{"formula": "Ba4PbTe5", "sg": "No. 139", "xc": "vdW-DF2", "calculated energy band gap [eV]": 1.2}
{"formula": "LiZn2GaS4", "sg": "No. 121", "xc": "DFT-LDA", "calculated minimum direct band gap [eV]": 2.500}
{"formula": "Sn2BO3Br", "sg": "No. 150", "xc": "TPSS", "calculated energy band gap [eV]": 2.7}
{"formula": "LuMn2O6", "sg": "No. 162", "xc": "BEEF-vdW", "formation energy per atom [eV/atom]": -2.2}
{"formula": "HfWNb2C4", "sg": "Pmmm", "xc": "HSE06 hybrid DFT", "formation energy per atom [eV/atom]": -0.6}
{"formula": "V3Mo3Sn2", "sg": "No. 155", "xc": "AM05", "atomic volume [Å³/atom]": 15}
{"formula": "CoNi5", "sg": "No. 123", "xc": "HSEsol", "calculated energy band gap [eV]": 0.0}
{"formula": "CdPbGeO4", "sg": "No. 26", "xc": "SCAN+rVV10", "calculated energy band gap [eV]": 0.0}
{"formula": "ScGeIO6", "sg": "P312", "xc": "DFT (PBEsol)", "formation energy per atom [eV/atom]": -1.4}
{"formula": "TiMnRhSn", "sg": "No. 216", "case": "using the TiMnCoSn cell parameters", "xc": "MACE-MPA-0 (machine-learned potential)", "wavenumber of the lowest-lying optical phonon at the Brillouin zone centre (negative if imaginary) [1/cm]": 209.3}
{"formula": "Nb5W", "sg": "No. 12", "xc": "WC", "mean density of states in a window of roughly ±0.4 eV centred on EF [states/eV per atom]": 1.221}
{"formula": "Al5N4Sb", "sg": "No. 160", "xc": "DFT-LDA", "mean density of states in a window of roughly ±0.2 eV centred on EF [states/eV per atom]": 0.095}
{"formula": "half-Heusler ScNiBi", "xc": "DFT (PBEsol)", "remark": "without LO-TO splitting", "maximum zone-center phonon frequency (no LO-TO splitting) [1/cm]": 224}
{"formula": "wurtzite AlN", "case": "+1.12% [0001]/[11-20] shear strain", "xc": "BEEF-vdW", "elastic strain energy [meV per atom]": 0.478, "shear stress component [GPa]": 1.290}
{"formula": "BSeCl", "sg": "No. 38", "case": "under uniaxial strain of +2% in the [010] direction", "xc": "HSE06+D3", "wavenumber of the lowest-lying optical phonon at the Brillouin zone centre (negative if imaginary) [1/cm]": 52.15}
{"formula": "Cd2Hg2S3Te", "sg": "No. 7", "xc": "PET-OMat-S (machine-learned potential)", "bulk modulus B [GPa]": 45}